DFT results

(0001) beta-silicon nitride surface (P6_3/m), 5.9 Å film by PBE0@PBE → calculated smallest direct gap 4.377 eV; vs experiment: bulk Si3N4 (c (cubic), Fd-3m): band gap = 4.8 eV
Ga2AlBAs4 (P3m1) by PBE+D3(BJ) → calculated band gap 0.00 eV